compound & symmetry & system & method & remark & result \\
\hline
BuSH adsorbed on Si(100)-(2×1), with one OH and one H on each dimer, and every OH on the same side of the row & - & coverage 0.85 per nm², intact & HSE06-D3//r²SCAN+rVV10 & not checked against measurements & E$_{ads}$ (negative for stable adsorption) -0.71 eV \\
amorphous SiO2 with 1.4 free OH per nm² & - & etch step (*O)3SiF + HF(g) + HF(g) → (*O)2SiF2 + *OH + HF(g) (HF breaking the Si-O back bond, with a second HF as the proton's relay), at the Si that starts bonded to F at 1.58, O at 1.63, O at 1.63 and O at 1.65 Å, whose 1.65 Å bond breaks, 1.45 nm² cell & transition-state theory on HSE06-D3(BJ)//r²SCAN+rVV10 with a ωB97M-V cluster correction & r2SCAN+rVV10 missed its lab check on barriers; a lower adsorbed state, with the proton already passed, may exist; a lower path may exist; one patch of a glass that a learned potential made; one site of one small amorphous model; other bonds change too; the surface is metastable, as it has a lower form & log10 of the rate constant in s⁻¹ for reaction from the adsorbed state at 25 °C -6.7; log10 of the rate constant in s⁻¹ for reaction from the adsorbed state at 250 °C 1.5; log10 of the rate constant in s⁻¹ for reaction from the adsorbed state at 600 °C 5.8 \\
amorphous In-Ga-Zn-O (In:Ga:Zn = 3:2:1) & - & Zn atom (bonded to 5 O at 1.99 to 2.15 Å), defect-free, quenched sample 1 & r²SCAN with semicore states & such values missed their lab check; a learned potential made the glass & ⁶⁷Zn NQCC (C_Q) 17.9 MHz \\
wurtzite BeO & P6$_{3}$mc & interstitial arsenic & hybrid DFT (HSE06) & the guest may have taken a host atom's site; this charge state isn't settled & nearest-neighbour As–Be distance, charge state -3 1.98 Å \\
the aqueous cleavage of the Si-O bond of Si(OSiH3)(OH)2-OH (a cluster model of SiO2) by HF with H3O⁺ & - & 3 further explicit waters, etchant at 1 mol/L, its parts already together, associative path & ωB97M-V/SMD//B3LYP-D4 & this method missed its lab check; the change with temperature is unreliable & effective activation Gibbs energy at 80 °C (maximum rise above the lowest preceding minimum, reactants included) 75.3 kJ/mol; log10(k$_{Eyring}$/s⁻¹) per bond at 80 °C with 1 mol/L pre-associated etchant 1.7 \\
bare W(110) & - & reaction Mo(MeCp)(CO)2(NO) → O* + C8H7MoNO2* (Mo(MeCp)(CO)2(NO) = dicarbonyl(methylcyclopentadienyl)(nitrosyl)molybdenum) at a full inhibitor layer of aniline (bound by aniline → C6H6N* + ½ H2; 2.0 per nm²), less one molecule per cell,, 1.48 nm² cell, gas at 10 Pa & transition-state theory on rev-vdW-DF2//r²SCAN+rVV10 & not checked against measurements; with estimated vibrations & Arrhenius activation energy at 250 °C, relative to the adsorbed state 0.57 eV; decadic logarithm of the rate coefficient in s⁻¹ for reaction out of the adsorbed state at 250 °C 7.6; lg(k$_{rev}$/s⁻¹), T = 250 °C -18.9; log10 of the reactive uptake coefficient at 250 °C 0.0 \\
hydroxylated monoclinic HfO$_{2}$(-111) surface (2.3 terminal OH/nm², 2.3 bridging OH/nm²) & - & B atom (in B2H6; bonded to 4 H) of reacted B2H6 (rearranged), coverage 0.76 per nm² & HSE06 ΔSCF on r²SCAN+rVV10 geometries & not checked against measurements; other products may be lower & B 1s CLS vs. the B site with 4 H and one B as bonded neighbors in gas-phase B$_{2}$H$_{6}$ -2.92 eV \\
gaseous AlMe2(NH3)⁻ & - & singlet, anion of: amminedimethylaluminium & ωB97X-D3(BJ) & - & Al partial atomic charge (Hirshfeld) -0.31 e; Hirshfeld partial charge on each Me ligand -0.41 e; sum of Hirshfeld atomic charges over the NH3 ligand 0.12 e \\
amorphous In-Zn oxide (In:Zn = 1:5) & - & O atom (bonded to 2 In and 2 Zn; 2.96 Å from the defect) at interstitial H (charge +1; as a hydroxyl; nearest metals Zn at 2.4 Å, In at 2.8 Å, Zn at 2.8 Å, Zn at 2.8 Å and In at 2.9 Å) & HSE06 on r²SCAN geometries & such values missed their lab check; a learned potential made the glass; includes a lasting rearrangement of the glass & ¹⁷O C_Q 1.27 MHz \\
H interstitial close to the Si(110)/SiO$_{2}$ interface & - & 2.2 Å into the Si from interface 1, bonded to 2 Si at charge +1, bonded to 1 Si at charge -1 & hybrid DFT (HSE06) & one site in one model; shallow levels aren't counted & stable defect charge at E$_{F}$ − E$_{V}$ = 0, with E$_{V}$ that of Si 1 e; stable charge state at the Si CBM -1 e \\
hcp Pb & P6$_{3}$/mmc & - & DFT (r2SCAN) & not checked against measurements; the lattice has imaginary phonons at 295 K in one or more functionals & Pb s contribution to the projected density of states at the Fermi level 11 %; Pb p contribution to the projected density of states at the Fermi level 87 %; PDOS_Pb-d(E$_{F}$)/ΣPDOS(E$_{F}$) 2 % \\
gaseous SiCl3(OtBu) & - & name: (tert-butoxy)trichlorosilane & r²SCAN-D4//ωB97X-D3(BJ) & not checked against measurements & vertical ionization potential 10.01 eV; adiabatic IP 9.55 eV; adiabatic electron affinity (AEA) 0.44 eV; vertical detachment energy of the anion 2.56 eV \\
the aqueous cleavage of the Si-O bond of Si(OH)3-OSi(OH)3 (a cluster model of SiO2) by HF with acetic acid & - & 3 further explicit waters, etchant at 1 mol/L, its parts already together, a second alternative to the lowest path found, associative path & r²SCAN-D4/SMD//B3LYP-D4 & this method missed its lab check & effective activation Gibbs energy at 25 °C (maximum rise above the lowest preceding minimum, reactants included) 44.6 kJ/mol \\
wurtzite AlN & P63mc & interstitial N, charge +2, spin 1/2, about C1 symmetry, nucleus: N with 4 Al at 1.82 to 1.91 Å, 2.84 Å from the atom with the most spin & DD-PBE0 on HSE06 geometries & - & isotropic ¹⁴N hfcc 5.33 MHz; axial part b of the ¹⁴N hyperfine interaction (A∥ = a$_{iso}$ + 2b) 1.71 MHz; spin density integrated over the atom's Voronoi cell 0.030 electrons \\
InGaZnO$_{4}$ (amorphous, low density, 5.53 g/cm³) & - & Zn atom (with a share of the trapped electrons; neighbours O at 1.99, 2.02 and 2.15 Å; nearest metal Ga at 2.44 Å; 2.67 Å from the defect) at an O vacancy holding one H (charge -1; as H on metal; the missing O was bonded to 2 In and 1 Zn; nearest metals In at 2.0 Å, In at 2.1 Å, Zn at 2.7 Å, Zn at 3.5 Å and In at 3.6 Å) & LAK ΔSCF on r²SCAN geometries & not checked against measurements; a learned potential made the glass; it may ionize in a larger cell; metals trap two of the electrons, and in HSE06 such forms are almost never as stable as charge +1; without the cell's charged background, about 0.2 eV higher per unit of positive charge & Zn 2p XPS binding energy shift vs. the mean over Zn atoms in the defect-free film -0.05 eV \\
NHN_ad → NH_ad + N_ad on TaN(10-11) (ε phase, N termination) & - & - & optB88-vdW//rev-vdW-DF2 & the same calculation in rev-vdW-DF2 missed its lab check & intrinsic activation energy of the surface step, from the adsorbed reactant 0.76 eV \\
C1 Ta1 & Fm-3m & V_Ta–O complex & DFT (r2SCAN) & not checked against measurements & log10 of the vacancy-to-host-atom ratio at which half of the oxygen is trapped at 100 °C -39.7; log10 of the vacancy-to-host-atom ratio at which half of the oxygen is trapped at 400 °C -22.7; log10 of the vacancy-to-host-atom ratio at which half of the oxygen is trapped at 800 °C -14.8 \\
elementary step SiHN(CH$_{3}$)$_{2}$* + * → SiN(CH$_{3}$)$_{2}$* + H* on C54-TiSi$_{2}$(111) with Si termination & - & - & RPBE//rev-vdW-DF2 & - & intrinsic activation energy of the surface step, from the adsorbed reactant 0.63 eV \\
amorphous In-Ga-Zn-O (In:Ga:Zn = 4:2:3) & - & O atom (bonded to 2 In, 1 Ga and 1 Zn; 3.27 Å from the defect) at interstitial H (charge +1; as a hydroxyl; nearest metals Zn at 2.3 Å, Zn at 2.6 Å, Zn at 2.7 Å, In at 2.8 Å and In at 2.8 Å) & LAK on r²SCAN geometries & such values missed their lab check; a learned potential made the glass & ¹⁷O C_Q 2.63 MHz \\
Si$_{27}$C$_{18}$O$_{45}$H$_{54}$ model of organosilicate glass (SiCOH) with a methyl-to-silicon ratio of 2:3 & - & one H2 molecule, at one cell's lowest site, centred 2.87 Å from the nearest atom of the undisturbed glass, closest contact H to H 2.73 Å & rev-vdW-DF2 on r²SCAN+rVV10 geometries & not checked against measurements; the glass is a bond-switching model & binding energy of the dissolved species in the host (free gas as zero, negative if bound) -0.12 eV \\
CH$_{3}$NH$_{2}$/Al$_{3}$Ti(110) (Al-terminated) & - & - & detailed balance with unit sticking on optB88-vdW//rev-vdW-DF2 & the same calculation in rev-vdW-DF2 missed its lab check on binding energies & lg(k$_{des}$/s⁻¹) at T = 200 °C 6.1; lg(k$_{des}$/s⁻¹) at T = 300 °C 7.8; lg(k$_{des}$/s⁻¹) at T = 400 °C 9.0 \\
baddeleyite-type (P21/c) Hf$_{0.5}$Zr$_{0.5}$O$_{2}$ with La substituting 6.25% of the cations, dopant-compensating vacancies on 1.56% of the O sites and additional uncompensated vacancies on 3.12% of the O sites & - & stress-free, one quasi-random Hf15Zr15La2O61 cell & r²SCAN+rVV10 & - & ECN of La 5.6; average bond length of La 2.390 Å; ECN of Hf 6.4; average bond length of Hf 2.123 Å; ECN of Zr 6.4; average bond length of Zr 2.141 Å \\
amorphous In-Ga-Zn oxide (In:Ga:Zn = 2:1:1) & - & O atom (bonded to 3 In; 3.82 Å from the defect) at interstitial H (charge -1; as H on metal; nearest metals Ga at 1.6 Å, Zn at 2.4 Å, In at 2.7 Å, In at 3.3 Å and In at 3.3 Å) & DFT (r2SCAN) & not checked against measurements; a learned potential made the glass; usually not the lowest form at this charge; without the cell's charged background, about 0.2 eV higher per unit of positive charge; with the core hole its sign may differ & initial-state O 1s core-level binding energy shift relative to the O average in the defect-free film 0.29 eV; initial-state contribution to the O 1s binding energy shift, referenced to the same atom with no defect present -0.07 eV \\
hydroxylated wurtzite ZnO(0001), with 5.6 bridging OH per nm² & - & surface Zn atom (bonded to 3 O; 1.6 Å below the adsorbate-free surface's top heavy atom; one of 2 alike) beside intact adsorbed aniline, coverage 0.92 per nm² & r²SCAN ΔSCF on r²SCAN+rVV10 geometries & the slab has an unscreened polarization field; a bond of the surface opens & screening component of the substrate-referenced zinc 2p3/2 binding-energy shift -0.10 eV \\